Calculated properties

r2SCAN+D3(BJ) gives a (001) slab of V3Mo (Cmcm) (slab thickness = 4.3 Å) a DOS near EF (about ±0.2 eV) of 1.326 states/eV per atom. r2SCAN+rVV10 gives a nanosheet of NbWTe4 (Cm) (2L) a DOS near EF (about ±0.2 eV) of 0.496 states/eV per atom. GAM predicts that a (110) slab of Sc2TiZn3 (P4/mmm) (slab thickness = 9.1 Å) has a DOS near EF (about ±0.2 eV) of 1.279 states/eV per atom. HSEsol gives a (10-10) film of Mn3Sn (about 9 Å thick, with Ge for the outermost Sn) a DOS near EF (about ±0.2 eV) of 0.353 states/eV per atom, a spin polarization around the Fermi energy of -27.25 % and a maximum atom-resolved spin moment of 3.818 μ_B. r2SCAN+SOC gives the (100) surface of ZrAu2 (I4/mmm) (8.9 Å film) a DOS near EF (about ±0.2 eV) of 0.635 states/eV per atom. HISS predicts that Ir3Rh (I4/mmm) has a DOS near EF (about ±0.2 eV) of 0.682 states/eV per atom. vdW-DF3-opt2 predicts that a (100) slab of SrAuCuSi2 (I-4m2) (slab thickness = 6.4 Å) (remark: doubtful) has a DOS near EF (about ±0.2 eV) of 0.390 states/eV per atom. HSE03 predicts that a (001) slab of Ta8Pt (Fmmm) (slab thickness = 6.8 Å) has a DOS near EF (about ±0.2 eV) of 1.232 states/eV per atom. HSE06 gives a (100) slab of MgIrP (Pnma) (slab thickness = 12.7 Å) (remark: doubtful) a DOS near EF (about ±0.2 eV) of 0.297 states/eV per atom. r²SCAN gives the (110) surface of Ba3CuIn (C2/m) (8.4 Å film) a DOS near EF (about ±0.2 eV) of 0.997 states/eV per atom. BEEF-vdW gives a (110) slab of Ni3Sn2Sb (Cmcm) (slab thickness = 5.9 Å) a DOS near EF (about ±0.2 eV) of 0.601 states/eV per atom. r²SCAN predicts that a (001) slab of gamma-LiFeO2 (slab thickness = 4.1 Å) has a DOS near EF (about ±0.2 eV) of 0.187 states/eV per atom, a spin polarization around the Fermi energy of -30.89 % and a maximum atom-resolved spin moment of 3.947 μ_B. HSE06 gives MnAu4Ag (P4/mmm) (remark: not the ground state) a DOS near EF (about ±0.2 eV) of 0.273 states/eV per atom, a spin polarization around the Fermi energy of -9.64 % and a maximum atom-resolved spin moment of 4.505 μ_B. r²SCAN predicts that Sr2Ag (C2/m) has a DOS near EF (about ±0.2 eV) of 0.751 states/eV per atom. HSE06 gives a (100) slab of Co3Pt3Ni2 (Immm) (slab thickness = 5.4 Å) a DOS near EF (about ±0.2 eV) of 0.325 states/eV per atom, a spin polarization around the Fermi energy of -3.60 % and a maximum atom-resolved spin moment of 2.454 μ_B. r²SCAN predicts that CoAuSn4 (R-3m) has a DOS near EF (about ±0.2 eV) of 0.397 states/eV per atom.